Simulation summary

According to r2SCAN + SOC, VCrRuGe (space group F-43m) has a magnetization due to electron spin of 0.22 T.